Computed values

Ag2CaGa (R-3m)
functional: DFT-r2SCAN
interband imaginary permittivity ε″ at 3 eV: 6.0
interband imaginary permittivity ε″ at 5 eV: 4.4

Pd3Au4Al4 (Immm)
functional: DFT-r2SCAN
ρλ product along the least favorable axis: 17.2 ×10⁻¹⁶ Ω m²

Rb2PbSeS2 (P-1)
functional: r2SCAN+rVV10
NN Pb–S separation: 2.43 angstrom
NN Pb–Se separation: 2.55 angstrom
NN Rb–S separation: 3.34 angstrom
NN Rb–Se separation: 3.36 angstrom

K3NpSe6Ti2 (C2/m)
functional: r2SCAN+rVV10 shifted to the HSE06 gap
real part of the refractive index for E ∥ a at 589 nm: 2.02
real part of the refractive index for E ∥ b at 589 nm: 2.12
n(589 nm, E ⊥ ab): 2.38

CsCuNpPo3 (Cmcm)
functional: r2SCAN+rVV10
V_zz at the Cs nucleus: 3.56 ×10²¹ V/m²
(V_xx − V_yy)/V_zz at the Cs site: 0.60
abs(C_Q) for Cs: 0.295 MHz
highest pure quadrupole resonance frequency of cesium: 0.061 MHz
V_zz at the Cu nucleus: 0.52 ×10²¹ V/m²
(V_xx − V_yy)/V_zz at the Cu site: 0.18

Tl2CeScSe4 (P2/m)
functional: r2SCAN+rVV10
electron effective mass along [100]: 0.80 m_0
electron effective mass m_e* along the b direction: 0.93 m_0
effective mass of electrons along the ab-plane normal: 25 m_0

Sc2Mn4Ga3C3 (C2/c)
functional: DFT-r2SCAN
formation energy: -0.41 eV per atom

ordered SrGe0.5Si0.5 (Amm2)
functional: DFT-r2SCAN
interband imaginary permittivity ε″ at 3 eV: 13
interband imaginary permittivity ε″ at 5 eV: 6.1

Ag4InSr2Zn3 (P-4m2)
functional: DFT-r2SCAN
Re(ε) at 633 nm: -19
ε_2 at 633 nm: 10

W3O8 (Cmmm)
functional: r2SCAN+U
interband imaginary permittivity ε″ at 0.5 eV: 3.6
interband imaginary permittivity ε″ at 0.75 eV: 4.2
interband imaginary permittivity ε″ at 1 eV: 4.6
interband imaginary permittivity ε″ at 1.25 eV: 3.7
interband imaginary permittivity ε″ at 1.5 eV: 2.4
interband imaginary permittivity ε″ at 2 eV: 1.0

NbPt14W (P4/mmm)
functional: DFT-r2SCAN
reflectance (λ = 450 nm): 66 %
reflectance (λ = 550 nm): 68 %
reflectance (λ = 633 nm): 72 %
reflectance (λ = 650 nm): 72 %

VRuRh4 (Cmmm)
functional: DFT-r2SCAN
calculated band gap: 0.00 eV

Cs4Np3PaS12 (Im-3m)
functional: r2SCAN+rVV10
density of states at the Fermi energy including spin-orbit interaction: 0.30 per eV per atom

Se2SmTl (R-3m)
functional: DFT-HSE06
remark: 4f levels left out
calculated direct gap E_g^dir: 2.48 eV
calculated band gap with SOC: 1.62 eV
calculated minimum direct band gap with spin-orbit coupling: 2.31 eV

TmZn12 (I4/mmm)
functional: DFT-r2SCAN
average Tm Bader charge: 1.54 e
average Zn Bader charge: -0.13 e

Mn12Rb7Sb12 (C2/m)
functional: r2SCAN+rVV10
magnetic moment per atom: 0.00 μ_B/atom

C12H19N3O2 (P-1)
functional: r2SCAN+rVV10
∂E_g/∂p: -72.8 meV/GPa
calculated band gap volume deformation potential: 0.80 eV
calculated volume deformation potential of the minimum direct band gap: 0.63 eV
bulk modulus: 11.1 GPa

TaV4Mo5 (P4/mmm)
functional: DFT-r2SCAN
G-modulus: 63.7 GPa
Young's modulus of elasticity: 175 GPa
Poisson ratio: 0.38
mass density: 9.71 g/cc
bulk modulus: 237 GPa
universal anisotropy index A^U: 1.5

NbRh (Amm2)
functional: DFT-r2SCAN
DOS at E_F: 0.60 per eV per atom

GaRh2SnSr (P4/nmm), 119Sn Mössbauer effect
functional: DFT-r2SCAN
isomeric shift of Sn referred to CaSnO3 or SnO2: 1.71 mm/s
ΔE_Q(Sn): 0.44 mm/s
V_zz at the Sn nucleus: -5.33 ×10²¹ V/m²
(V_xx − V_yy)/V_zz at the Sn site: 0.00

MnPt5Si (P4/mmm)
functional: DFT-r2SCAN
⟨V_Bader⟩(Mn): 9.8 Å3
⟨V_Bader⟩(Pt): 17.9 Å3
⟨V_Bader⟩(Si): 7.3 Å3

As3CS3Y8 (R-3m)
functional: DFT-r2SCAN
⟨V_Bader⟩(Y): 18.1 Å3
⟨V_Bader⟩(C): 22.3 Å3
⟨V_Bader⟩(As): 33.4 Å3
⟨V_Bader⟩(S): 28.9 Å3

Cl2HK3O6PtS2 (Cmc2_1)
functional: r2SCAN shifted to the HSE06 gap
refractive index in the long-wavelength limit: 1.72
optical dielectric constant: 2.96
real refractive index (589 nm): 1.75
long-wavelength refractive-index anisotropy: 0.105
birefringence value (Δn) at λ = 589 nm: 0.120
V-number: 31

B4Ca2Co2Ir2Rh (Fmmm)
functional: DFT-r2SCAN
optical absorption per unit volume of a small spherical particle in water between 400 and 700 nm: 17 μm²/μm³
optical absorption per unit volume of a small spherical particle in water between 700 and 1350 nm: 5.6 μm²/μm³